Relaxed structures from a DFT study of these cases:
- bulk wurtzite Al0.86B0.14N; ordered alloy with zigzag chains of the rarer cation, stress-free
- bulk tetragonal WSi2; stress-free
- a shorted capacitor of wurtzite Al0.86B0.14N (0001) between WSi2(110) electrodes; 8 cation planes thick, ordered alloy with zigzag chains of the rarer cation, tetragonal WSi2 strained to fit the film, single domain

They can include metastable forms, forms that only their symmetry keeps from distorting, and reference structures, such as a clean host or a free molecule. Many lattices were held, and may come from another functional. Learned potentials proposed many of the starting structures, and made any amorphous part.

A periodic stack of film and electrode (48 Al, 8 B, 56 N, 30 Si and 15 W atoms), relaxed in r2SCAN+rVV10 with its third lattice vector free:
157
Lattice="8.0151 0 0 -4.021 6.9563 0 -1.3329 1.0826 31.2871" pbc="T T T"
Al 1.651 5.129 0.002
Al -1.359 6.099 0.053
B -3.786 6.732 0.279
N 0.185 0.105 1.769
N 5.199 1.013 1.781
N -0.638 3.036 1.779
N 4.484 3.965 1.846
N 2.174 1.828 1.865
N 1.599 5.021 1.901
N -1.379 6.156 1.942
Al 3.394 5.402 2.312
B 1.619 0.384 2.425
Al 6.922 1.344 2.389
Al 3.941 2.284 2.367
Al 1.104 3.309 2.387
Al -1.815 4.361 2.403
Al 0.443 6.367 2.41
N 1.473 0.342 4.078
N 6.985 1.224 4.288
N 3.956 2.328 4.257
N 1.146 3.366 4.269
N -1.767 4.303 4.274
N 3.451 5.557 4.264
N 0.448 6.365 4.282
Al 5.173 1.024 4.828
Al 2.197 1.935 4.794
Al -0.579 2.988 4.831
Al 4.485 4.048 4.79
Al 1.69 5.076 4.786
Al -1.318 6.04 4.787
B -4.002 7.01 4.752
N -3.863 7.041 6.467
N 5.176 1.025 6.696
N 2.172 1.809 6.702
N -0.619 3.054 6.697
N 4.458 3.993 6.672
N 1.668 5.033 6.675
N -1.375 6.151 6.698
B 1.602 0.352 7.168
Al 6.943 1.326 7.211
Al 3.93 2.294 7.224
Al 1.136 3.323 7.221
Al -1.821 4.377 7.219
Al 3.426 5.44 7.195
Al 0.445 6.35 7.216
N 1.46 0.327 8.884
N 6.986 1.216 9.121
N 3.947 2.334 9.099
N 1.159 3.375 9.095
N -1.781 4.312 9.092
N 3.445 5.558 9.114
N 0.441 6.345 9.091
Al 5.162 1.014 9.638
Al 2.19 1.929 9.618
Al -0.58 2.997 9.631
Al 4.488 4.041 9.636
Al 1.68 5.076 9.635
Al -1.322 6.037 9.613
B -4.003 7.016 9.579
N -3.861 7.045 11.292
N 5.164 1.021 11.514
N 2.175 1.813 11.533
N -0.617 3.067 11.505
N 4.466 3.985 11.511
N 1.66 5.035 11.515
N -1.367 6.157 11.526
Al 6.919 1.353 11.995
Al 3.421 5.419 11.989
B -2.396 7.316 11.956
Al 3.937 2.293 12.094
Al 1.126 3.327 12.08
Al -1.816 4.38 12.074
Al 0.451 6.356 12.091
N -2.579 7.283 13.689
N 6.998 1.193 13.946
N 1.157 3.391 13.95
N -1.767 4.302 13.935
N 3.46 5.59 13.928
N 3.962 2.34 13.976
N 0.445 6.349 13.966
B -4.053 7.008 13.981
Al 2.187 1.948 14.484
Al -1.325 6.022 14.49
Al 5.15 1 14.609
Al -0.573 2.996 14.555
Al 4.522 4.058 14.569
Al 1.691 5.086 14.567
N 2.117 1.788 16.368
N -0.649 3.059 16.409
N 4.513 4.02 16.415
N 1.705 5.008 16.43
N -1.432 6.202 16.371
N 5.136 0.983 16.488
B -2.395 7.338 16.688
N -3.819 7.06 17.044
Al 3.907 2.32 17.1
Al 1.095 3.309 17.055
Al 0.421 6.263 17.144
Al -1.172 1.417 17.159
Al -1.773 4.432 17.165
Al 3.428 5.318 17.196
Si -1.614 2.926 19.489
Si 1.11 2.892 19.489
W -4.239 7.518 19.523
Si 1.096 7.521 19.536
Si -2.874 5.199 19.589
W -0.252 5.235 19.617
Si 2.382 5.212 19.57
Si -1.548 7.601 19.551
W 3.783 2.914 19.666
Si -0.897 1.755 21.746
W 1.75 1.771 21.79
Si 4.447 1.762 21.781
W -2.234 4.077 21.812
Si 0.426 4.085 21.752
Si 3.105 4.085 21.778
Si -3.588 6.42 21.76
Si -0.899 6.399 21.755
W 1.781 6.411 21.806
Si 1.115 2.907 24.021
W 3.787 2.929 24.022
Si -2.894 5.233 24.048
W -0.245 5.255 24.022
Si 2.437 5.251 24.008
W -4.245 7.562 24.029
Si -1.583 7.565 24.006
Si 1.099 7.562 24.021
Si -1.58 2.952 24.052
W 1.782 1.77 26.193
Si 0.397 4.109 26.221
W 1.779 6.409 26.205
Si -0.896 1.755 26.276
Si 4.403 1.775 26.3
W -2.257 4.073 26.325
Si 3.151 4.084 26.264
Si -0.921 6.384 26.329
Si -3.558 6.455 26.342
Si 1.154 2.933 28.267
W -0.169 5.136 28.447
Si 2.432 5.263 28.365
Si 1.139 7.415 28.401
W 3.677 2.984 28.499
W -4.244 7.704 28.502
Si -1.765 2.795 28.652
Si -2.943 5.492 28.858
Si -1.312 7.531 28.939
N 5.289 2.806 30.178
N -0.003 1.391 30.739
N 2.56 3.439 30.651
N -0.213 4.562 30.668
N -3.15 5.516 30.695
N -0.976 7.481 30.763
Al 3.798 2.178 31.173
Al 0.794 3.072 31.191
Al -1.953 4.204 31.17
Al 3.111 5.133 31.222
N 2.083 6.702 31.151
